Calculations on Si–Ge bond scission in aqueous SiH2(GeH3)-GeH3, a molecular model of SiGe, by H2O with the aid of NH3 (3 extra explicit H2O, [etchant] = 1 M, direct route, no adduct) with B3LYP-D4/C-PCM (remark: this method missed its lab check; ωB97M-V's barriers for Ge and SiGe are far above those from measured etch rates) yield a Gibbs energy rise at 25 °C (between the two points that set ωB97M-V's barrier) of 90.9 kJ/mol. With B3LYP-D4/C-PCM, we obtain for the bond-cleaving attack of water, assisted by ethylenediamine (en), on the Si–N bond of the Si3N4 cluster model Si(NHSiH3)3-NH2 in the aqueous phase (1 M etchant, 3 more waters treated explicitly, associative channel) (remark: this method missed its lab check; ωB97M-V's Si-N barriers are far below those from measured etch rates) a Gibbs energy rise at 25 °C (between the two points that set ωB97M-V's barrier) of 75.1 kJ/mol. With B3LYP-D4/C-PCM, we obtain for the aqueous cleavage of the Si-N bond of Si(SiH3)(NH2)2-NHSiH3 (a cluster model of silicon-rich nitride) by H3PO4 (1 M etchant, 3 more waters treated explicitly, associative channel) (remark: this method missed its lab check; probably overstates the barrier, as another protonated group would leave first; ωB97M-V's Si-N barriers are far below those from measured etch rates) a Gibbs energy rise at 25 °C (between the two points that set ωB97M-V's barrier) of 61.3 kJ/mol. With B3LYP-D4/C-PCM, we obtain for the reaction of the HF2⁻ anion with SiH2(OH)–Ge(SiH3)3 (model compound for SiGe) that cleaves the Si–Ge linkage in water (1 M etchant, 3 more waters treated explicitly, associative channel) (remark: this method missed its lab check; rough, as its top isn't a saddle; ωB97M-V's barriers for Ge and SiGe are far above those from measured etch rates) a Gibbs energy rise at 25 °C (between the two points that set ωB97M-V's barrier) of 63.7 kJ/mol. With B3LYP-D4/C-PCM, we obtain for the aqueous cleavage of the Ge-Si bond of GeH2(SiH3)-SiH3 (a cluster model of SiGe) by HF2⁻ with NH4⁺ (3 further explicit waters, etchant at 1 mol/L, its parts already together, direct path with no adduct) (remark: this method missed its lab check; ωB97M-V's barriers for Ge and SiGe are far above those from measured etch rates) a Gibbs energy rise at 25 °C (between the two points that set ωB97M-V's barrier) of 175.1 kJ/mol. With B3LYP-D4/C-PCM, we obtain for the aqueous cleavage of the Si-O bond of Si(OSiH3)F2-OSiH3 (a cluster model of SiO2) by acetic acid (3 further explicit waters, etchant at 1 mol/L, associative path) (remark: this method missed its lab check) a Gibbs energy rise at 25 °C (between the two points that set ωB97M-V's barrier) of 86.1 kJ/mol. Calculations on the cleavage of the Al–O bond of the aluminum silicate cluster model Al(OH)2(H2O)-OSi(OH)3 by H2PO4⁻ in water (with 3 extra explicit water molecules and 1 M etchant, route where the new group first attaches to the metal) with B3LYP-D4/C-PCM (remark: this method missed its lab check; the metal has fewer neighbors than in many solids, so may react far more easily than its film; the metal may hold too few waters; ωB97M-V's barriers on metals are below measured ones; forms with a further bridge, which can be much lower, were left out) yield a Gibbs energy rise at 25 °C (between the two points that set ωB97M-V's barrier) of 50.2 kJ/mol. Calculations on the aqueous cleavage of the Si-N bond of Si(OH)3-N(SiH3)2 (a cluster model of silicon nitride) by water (helped by F⁻) (3 further explicit waters, etchant at 1 mol/L, direct path with no adduct) with B3LYP-D4/C-PCM (remark: this method missed its lab check; ωB97M-V's Si-N barriers are far below those from measured etch rates) yield a Gibbs energy rise at 25 °C (between the two points that set ωB97M-V's barrier) of 104.5 kJ/mol. With B3LYP-D4/C-PCM, we obtain for F⁻ attack on a Si(OSiH3)2(OH)-OSiH3 cluster representing SiO2 with Si–O bond rupture in aqueous medium (1 M etchant, 3 more waters treated explicitly, associative channel) (remark: this method missed its lab check) a Gibbs energy rise at 25 °C (between the two points that set ωB97M-V's barrier) of 85.9 kJ/mol. With B3LYP-D4/C-PCM, we obtain for the aqueous cleavage of the Si-O bond of SiF2-O in the ring SiF2O(SiH2O)2 (a cluster model of strained SiO2) by acid hydrolysis with H3O⁺ (3 further explicit waters, etchant at 1 mol/L, associative path) (remark: this method missed its lab check; probably too high, as the hydronium must stay beside the bond) a Gibbs energy rise at 25 °C (between the two points that set ωB97M-V's barrier) of 78.6 kJ/mol. Calculations on aqueous Si-Br bond breaking on post-halogen-etch Si (Si(SiH3)3-Br cluster) with NH3 as the attacking species (1 M etchant, 3 more waters treated explicitly, associative channel) with B3LYP-D4/C-PCM (remark: this method missed its lab check) yield a Gibbs energy rise at 25 °C (between the two points that set ωB97M-V's barrier) of 54.9 kJ/mol. Calculations on the aqueous cleavage of the Si-Ge bond of SiH(GeH3)F-GeH3 (a cluster model of SiGe) by F⁻ (3 further explicit waters, etchant at 1 mol/L, associative path) with B3LYP-D4/C-PCM (remark: this method missed its lab check; ωB97M-V's barriers for Ge and SiGe are far above those from measured etch rates) yield a Gibbs energy rise at 25 °C (between the two points that set ωB97M-V's barrier) of 65.5 kJ/mol. With B3LYP-D4/C-PCM, we obtain for the splitting of the Si–O linkage of SiF3-OSi(NH2)3 (a molecular model of silicon oxynitride) by the F⁻ anion in aqueous media (1 M etchant, 3 more waters treated explicitly, associative channel) (remark: this method missed its lab check) a Gibbs energy rise at 25 °C (between the two points that set ωB97M-V's barrier) of 47.7 kJ/mol. With B3LYP-D4/C-PCM, we obtain for the aqueous oxidation of the Si-H bond of Si(OSiH3)(SiH3)2-H (a cluster model of silicon's native oxide) by peracetic acid (extra explicit H2O: 3, etchant: 1 mol/L, reaction type: multistep oxidation) (remark: this method missed its lab check) a Gibbs energy rise at 25 °C (between the two points that set ωB97M-V's barrier) of 99.3 kJ/mol. Calculations on Si–N bond cleavage in Si(NH2)2F-NHSiH3 (silicon nitride cluster model) via acid hydrolysis with aqueous H3O⁺ (1 M etchant, 3 more waters treated explicitly, associative channel) with B3LYP-D4/C-PCM (remark: this method missed its lab check; probably overstates the barrier, as another protonated group would leave first; ωB97M-V's Si-N barriers are far below those from measured etch rates) yield a Gibbs energy rise at 25 °C (between the two points that set ωB97M-V's barrier) of 38.2 kJ/mol. Calculations on aqueous-phase Si–Br bond cleavage by H2O in a SiH(SiH3)2–Br cluster representing silicon after halogen etching (3 additional explicit water molecules, pure water, associative mechanism) with B3LYP-D4/C-PCM (remark: this method missed its lab check; rough, as its top isn't a saddle) yield a Gibbs energy rise at 25 °C (between the two points that set ωB97M-V's barrier) of 26.6 kJ/mol. With B3LYP-D4/C-PCM, we obtain for the aqueous cleavage of the Si-N bond of Si(NH2)3-NH2 (a cluster model of silicon nitride) by acid hydrolysis with H3O⁺ (3 further explicit waters, etchant at 1 mol/L, associative path) (remark: this method missed its lab check; ωB97M-V's Si-N barriers are far below those from measured etch rates) a Gibbs energy rise at 25 °C (between the two points that set ωB97M-V's barrier) of 26.6 kJ/mol. With B3LYP-D4/C-PCM, we obtain for the rupture of the Si–N bond of Si(NH2)2F-NHSiH3 (a molecular model of silicon nitride) by the OH⁻ anion together with the N(CH3)4⁺ cation in water (associative route in 1 M pre-associated etchant with 3 extra explicit solvent waters) (remark: this method missed its lab check; probably overstates the barrier, as another protonated group would leave first; ωB97M-V's Si-N barriers are far below those from measured etch rates) a Gibbs energy rise at 25 °C (between the two points that set ωB97M-V's barrier) of 55.7 kJ/mol. Calculations on the aqueous-phase reaction of H3PO4 with GeH2(GeH3)–OH (germanium cluster model) that breaks the Ge–O bond (1 M etchant, 3 more waters treated explicitly, associative channel) with B3LYP-D4/C-PCM (remark: this method missed its lab check) yield a Gibbs energy rise at 25 °C (between the two points that set ωB97M-V's barrier) of 46.9 kJ/mol. With B3LYP-D4/C-PCM, we obtain for aqueous Si-O scission with HF as the etching species (SiF3-OSi(OH)3 cluster for SiO2) (1 M etchant, 3 more waters treated explicitly, associative channel) (remark: this method missed its lab check) a Gibbs energy rise at 25 °C (between the two points that set ωB97M-V's barrier) of 34.7 kJ/mol. Calculations on the aqueous cleavage of the Si-O bond of Si(OH)2F-OSiH3 (a cluster model of SiO2) by acid hydrolysis with H3O⁺ (6 further explicit waters, etchant at 1 mol/L, associative path) with B3LYP-D4/C-PCM (remark: this method missed its lab check; probably too high, as the hydronium must stay beside the bond) yield a Gibbs energy rise at 25 °C (between the two points that set ωB97M-V's barrier) of 63.4 kJ/mol. With B3LYP-D4/C-PCM, we obtain for the HF-assisted hydrolysis of the Si–Si bond in the silicon cluster model SiH2(SiH3)-SiH3 in aqueous solution (3 extra explicit H2O, [etchant] = 1 M, direct route, no adduct) (remark: this method missed its lab check) a Gibbs energy rise at 25 °C (between the two points that set ωB97M-V's barrier) of 155.9 kJ/mol. With B3LYP-D4/C-PCM, we obtain for the aqueous oxidation of the Si-Si bond of SiH2(SiH3)-SiH3 (a cluster model of silicon) by H2O2 with H3O⁺ (3 further explicit waters, etchant at 1 mol/L, its parts already together, one-step oxidation) (remark: this method missed its lab check) a Gibbs energy rise at 25 °C (between the two points that set ωB97M-V's barrier) of 119.8 kJ/mol. Calculations on the aqueous cleavage of the Si-Cl bond of Si(OSiH3)(OH)2-Cl (a cluster model of SiO2 with leftover Cl) by HF (1 M etchant, 3 more waters treated explicitly, associative channel) with B3LYP-D4/C-PCM (remark: this method missed its lab check) yield a Gibbs energy rise at 25 °C (between the two points that set ωB97M-V's barrier) of 48.8 kJ/mol.